{"formula": "Ag₅IrSc₆", "sg": "C2/m", "case": "V(Ag)× (site 1 of 3), 36 atoms per supercell", "xc": "r2SCAN+rVV10", "mean density of states in a window of roughly ±0.4 eV centred on EF [states/eV per atom]": 0.751}
{"formula": "AlGa₆Mg", "sg": "P4/mmm", "case": "V(Al)×, 32 atoms per supercell", "xc": "MS0", "mean density of states in a window of roughly ±0.4 eV centred on EF [states/eV per atom]": 0.367}
{"formula": "Fe5Co3B8", "sg": "Cm", "xc": "HSE", "mean density of states in a window of roughly ±0.4 eV centred on EF [states/eV per atom]": 0.248, "electron spin polarization in an energy window around EF [%]": -21.99, "highest spin magnetic moment among all atomic sites [μB]": 2.588}
{"formula": "Y₆Ge₂BiTe₃", "sg": "C2/m", "xc": "optB88-vdW", "mean density of states in a window of roughly ±0.4 eV centred on EF [states/eV per atom]": 0.247}
{"formula": "B20 AlPt", "case": "Bi(Pt), 1 out of 16", "xc": "optB88-vdW", "mean density of states in a window of roughly ±0.4 eV centred on EF [states/eV per atom]": 0.242}
{"formula": "InZn₂AgSc₄", "sg": "R-3m", "xc": "HSE", "mean density of states in a window of roughly ±0.4 eV centred on EF [states/eV per atom]": 0.539}
{"formula": "SnLa₆Sb", "sg": "P4/mmm", "xc": "HSE03", "mean density of states in a window of roughly ±0.4 eV centred on EF [states/eV per atom]": 1.048}
{"formula": "CoZrSi", "sg": "Pnma", "case": "Al(Si), 1 out of 8", "xc": "r²SCAN", "mean density of states in a window of roughly ±0.4 eV centred on EF [states/eV per atom]": 0.651}
{"formula": "Ga2Al2N3As", "sg": "Cm", "case": "neutral Al-on-Ga antisite (site 4 of 4), 32-atom cell", "xc": "vdW-DF2", "mean density of states in a window of roughly ±0.4 eV centred on EF [states/eV per atom]": 0.050}
{"formula": "SnLa₄Se₃", "sg": "I4/mmm", "case": "Ti(Sn), 1 out of 4", "xc": "r²SCAN", "remark": "doubtful: the run may have ended in a false, metastable or unconverged electronic or spin state", "mean density of states in a window of roughly ±0.4 eV centred on EF [states/eV per atom]": 0.553, "net spin magnetic moment per cell [μB]": 0.024, "highest spin magnetic moment among all atomic sites [μB]": 0.003}
{"formula": "Rh₂RuZr₃", "sg": "P-3m1", "case": "Hf(Zr) (next to 5 Rh and 3 Ru), 1 out of 18", "xc": "GGA-PBEsol", "mean density of states in a window of roughly ±0.4 eV centred on EF [states/eV per atom]": 0.856}
{"formula": "CdNi₄Lu", "sg": "F-43m", "xc": "LDA", "mean density of states in a window of roughly ±0.4 eV centred on EF [states/eV per atom]": 0.870}
{"formula": "TaTi₅N₆", "sg": "C2/m", "xc": "GGA-PBEsol", "mean density of states in a window of roughly ±0.4 eV centred on EF [states/eV per atom]": 0.431}
{"formula": "InSc₄N₃", "sg": "P6₃/mmc", "xc": "HSE", "mean density of states in a window of roughly ±0.4 eV centred on EF [states/eV per atom]": 0.209}
{"formula": "Co₂NiS₄", "sg": "I4₁/amd", "case": "Ga(Ni), 1 out of 4", "xc": "GGA-PBEsol", "mean density of states in a window of roughly ±0.4 eV centred on EF [states/eV per atom]": 0.501}
{"formula": "1T-NbS₂", "case": "Zn(Nb), 25% Zn-doped", "xc": "LDA", "mean density of states in a window of roughly ±0.4 eV centred on EF [states/eV per atom]": 0.349}
{"formula": "FeCoAs4", "sg": "P2/m", "case": "Pb substituting for As (next to 1 As, 2 Co and 1 Fe), 1 in 16", "xc": "GGA-PBEsol", "remark": "doubtful: the average over energy may be far from the value at the Fermi level itself, and can even change the other way", "mean density of states in a window of roughly ±0.4 eV centred on EF [states/eV per atom]": 0.419}
{"formula": "Ag₂Pt₇La₃", "sg": "C2/m", "case": "Au(Ag), 1 out of 6", "xc": "r²SCAN", "mean density of states in a window of roughly ±0.4 eV centred on EF [states/eV per atom]": 0.529}
{"formula": "body-centered cubic Au", "case": "Co(Au), 6.25% Co-doped", "xc": "r²SCAN", "remark": "doubtful", "mean density of states in a window of roughly ±0.4 eV centred on EF [states/eV per atom]": 0.304, "electron spin polarization in an energy window around EF [%]": -6.64, "net spin magnetic moment per cell [μB]": 2.148}
{"formula": "γ-AlTi", "case": "Cr(Al), 1 out of 16", "xc": "HSEsol", "mean density of states in a window of roughly ±0.4 eV centred on EF [states/eV per atom]": 0.608}
{"formula": "MoW₄O₁₂", "sg": "I4/mmm", "case": "V(W)×, 34 atoms per supercell", "xc": "HSE", "mean density of states in a window of roughly ±0.4 eV centred on EF [states/eV per atom]": 0.141, "electron spin polarization in an energy window around EF [%]": 6.62, "highest spin magnetic moment among all atomic sites [μB]": 1.475}
{"formula": "τ-AlMn", "xc": "r2SCAN+rVV10", "mean density of states in a window of roughly ±0.4 eV centred on EF [states/eV per atom]": 0.516, "electron spin polarization in an energy window around EF [%]": -40.39, "highest spin magnetic moment among all atomic sites [μB]": 2.771, "measured": "AlMn (τ, P4/mmm): ordered moment 1.94 μB (for Mn)"}
{"formula": "ZrHfN₂", "sg": "P-6m2", "xc": "r²SCAN", "mean density of states in a window of roughly ±0.4 eV centred on EF [states/eV per atom]": 0.242}
{"formula": "SnSi₇C₂", "sg": "Cm", "case": "Liᵢ×, 30 atoms per supercell", "xc": "rev-vdW-DF2", "mean density of states in a window of roughly ±0.4 eV centred on EF [states/eV per atom]": 0.115}
{"formula": "TaRh6Pt5", "sg": "Cmmm", "case": "Ag substituting for Pt (site 2 of 3), 1 in 15", "xc": "r2SCAN+SOC", "mean density of states in a window of roughly ±0.4 eV centred on EF [states/eV per atom]": 1.063}
{"formula": "Sc₃Si₅", "sg": "P31m", "xc": "r²SCAN", "mean density of states in a window of roughly ±0.4 eV centred on EF [states/eV per atom]": 0.346}
{"formula": "Cu₃AsSe₄", "sg": "P-43m", "xc": "LDA", "mean density of states in a window of roughly ±0.4 eV centred on EF [states/eV per atom]": 0.485}
{"formula": "PtVNb₆", "sg": "I4/mmm", "case": "Vac(Pt)×, 32 atoms per supercell", "xc": "HSE", "mean density of states in a window of roughly ±0.4 eV centred on EF [states/eV per atom]": 0.792}
{"formula": "ZnAuLaAs₂", "sg": "P3m1", "case": "V(Zn)×, 45 atoms per supercell", "xc": "TASK", "mean density of states in a window of roughly ±0.4 eV centred on EF [states/eV per atom]": 0.136}
{"formula": "Pt5TlP", "sg": "P4/mmm", "xc": "HISS", "mean density of states in a window of roughly ±0.4 eV centred on EF [states/eV per atom]": 0.156}
{"formula": "InPd₆Gd₂", "sg": "P-3m1", "xc": "GGA-PBEsol", "mean density of states in a window of roughly ±0.4 eV centred on EF [states/eV per atom]": 0.452, "electron spin polarization in an energy window around EF [%]": -16.76, "Voigt–Reuss–Hill shear modulus [GPa]": 24.57, "Young's modulus (Voigt–Reuss–Hill average) [GPa]": 69.00, "c11 [GPa]": 193.1, "c12 [GPa]": 87.72}
{"formula": "In₅N₂As₃", "sg": "Cm", "case": "S(N), 1 out of 6", "xc": "HSE", "mean density of states in a window of roughly ±0.4 eV centred on EF [states/eV per atom]": 0.100}